Calculated properties

When the (1 1 0) surface of WAlO4 in No. 12 (thickness t = 4.8 Å) is calculated with r2SCAN, the ionization potential (IP) is 5.14 eV. We ran HISS on the neutral point defect V(Pt) in Rh2Pt in No. 164 (27-atom supercell) and found that its density of states within about 0.4 eV of the Fermi energy is 0.856 states/eV per atom. When the neutral point defect W(Li) in LiNbWO6 in No. 113 (36-atom supercell) is calculated with MVS, the calculated maximum gap around the Fermi energy is 1.432 eV and the calculated occupied-unoccupied gap is 0.000 eV. When a (010) film of Ba3In2Bi4 (thickness: approx. 7 Å, indexing: ordered cell) is calculated with PBEsol, the electron affinity (EA) is 3.18 eV.